Calculated properties

* Ba$_{2}$SrPbSe$_{4}$ [P2/m, no. 10], +2.25% equibiaxial strain in (001), other strain components zero: DFT-r2SCAN theoretical band gap 2.57 eV